Compound  Case  Theory  Ground-state QTAIM charge of Ru [e]  Bader charge of Ru with the core hole (hole charge included) [e]
Ru(0001)-p(2×2)-O (θ = 1/4, hcp sites)  surface Ru atom (bonded to 9 Ru, and to F of the adsorbate; 1.2 Å below the adsorbate-free surface's top heavy atom) beside intact adsorbed TaF5, θ = 0.99 nm⁻²  r2SCAN on r2SCAN+rVV10 geometries  0.17  -0.13